Crystal & Symmetry & Theory & Electron-phonon coupling constant λ & Electronic MFP λe (T = 300 K) [nm] \\
\hline
CsCl-type PdLi & Pm-3m & r2SCAN & 0.115 & 41.97 \\
Zr2PdSi2 & Immm & r2SCAN & 0.308 & 6.946 \\